First-principles data

With r²SCAN+rVV10, we obtain for Pd4In3Al (space group R3) an electronic DOS in a window of about ±0.4 eV centered on the Fermi energy of 0.280 states/eV per atom.

With HISS, we obtain for Pt substituting for Au in BaAuCu (space group P-6m2) (1 in 8) (remark: doubtful) an electronic DOS in a window of about ±0.4 eV centered on the Fermi energy of 0.295 states/eV per atom.